At the DFT (r2SCAN) level, hexagonal Al1 Ca2 Ir3 [P6₃/mmc] shows a DOS at the Fermi level (SOC included) of 0.72 per eV per atom and a cohesive energy E_c including the spin-orbit interaction of 5.12 eV atom⁻¹.
According to DFT (r2SCAN), orthorhombic Ca2 H8 Pa1 [Immm] has a DOS at the Fermi level (SOC included) of 0.17 per eV per atom.
At the DFT (r2SCAN) level, orthorhombic Au10 Pt2 Sr1 [Fmmm] shows a DOS at the Fermi level (SOC included) of 0.26 per eV per atom.
At the r2SCAN+rVV10 level, monoclinic Ir1 P1 Sr2 [P2₁/m] shows a DOS at the Fermi level (SOC included) of 0.27 per eV per atom.